Simulation summary

Q: What does r²SCAN+rVV10 give for a shorted capacitor of polar (Pca21) Hf0.5Zr0.5O2 (001) between Mo(110) electrodes (8 cation planes thick, ordered alloy, bcc Mo strained to fit the film, abrupt single-domain model, polarization counted from cubic fluorite, polarized from bottom to top, with one O vacancy between cation planes 2 and 3 from the bottom, on a site that is threefold in the bulk, one per 79 Å², neutral cell, planes counted from the interface that the polarization points away from) (remark: not checked against measurements)?
A: The layer-projected DOS at the Fermi energy, cation layer 7 is 0.0085 per eV per cation and the layer-projected DOS at the Fermi energy, cation layer 8 is 0.16 per eV per cation.

Task: estimate the r²SCAN+rVV10 result for a short-circuited capacitor of tetragonal P4mm KNbO3(001) with Ni-terminated NiAl(001) electrodes (single-domain NbO2-terminated slab, 17 cation layers thick, CsCl-type NiAl constrained to the slab's in-plane lattice, abrupt contacts, polarization directed away from the contact where layer numbering starts) (remark: not checked against measurements).
Answer: layer-projected DOS at the Fermi energy, cation layer 7 0.029 per eV per cation, layer-projected DOS at the Fermi energy, cation layer 8 0.00080 per eV per cation, layer-projected DOS at the Fermi energy, cation layer 9 0.076 per eV per cation, layer-projected DOS at the Fermi energy, cation layer 10 0.0018 per eV per cation, layer-projected DOS at the Fermi energy, cation layer 11 0.18 per eV per cation and layer-projected DOS at the Fermi energy, cation layer 12 0.0032 per eV per cation

Q: What does r²SCAN+rVV10 give for a short-circuited RuAl(001)/Al0.67Sc0.33N(0001)/RuAl(001) capacitor with a wurtzite film and Ru-terminated electrodes (8 cation planes thick, ordered alloy with zigzag chains of the rarer cation, CsCl-type RuAl strained to fit the film, abrupt single-domain model, planes counted from the interface that the polarization points away from) (remark: not checked against measurements; the electrode is strained by up to 5.5%)?
A: The layer-projected DOS at the Fermi energy, cation layer 7 is 0.0083 per eV per cation and the layer-projected DOS at the Fermi energy, cation layer 8 is 0.034 per eV per cation.

Q: What does r²SCAN+rVV10 give for a shorted capacitor of tetragonal (P4mm) PbTiO3 (001) between Pd(001) electrodes (17 cation planes thick, ending in TiO2, fcc Pd strained to fit the film, abrupt single-domain model, planes counted from the interface that the polarization points away from) (remark: not checked against measurements)?
A: The layer-projected DOS at the Fermi energy, cation layer 7 is 3.2e-06 per eV per cation, the layer-projected DOS at the Fermi energy, cation layer 8 is 6.4e-07 per eV per cation, the layer-projected DOS at the Fermi energy, cation layer 9 is 1.5e-06 per eV per cation, the layer-projected DOS at the Fermi energy, cation layer 10 is 1.7e-06 per eV per cation, the layer-projected DOS at the Fermi energy, cation layer 11 is 3.1e-05 per eV per cation and the layer-projected DOS at the Fermi energy, cation layer 12 is 2.3e-05 per eV per cation.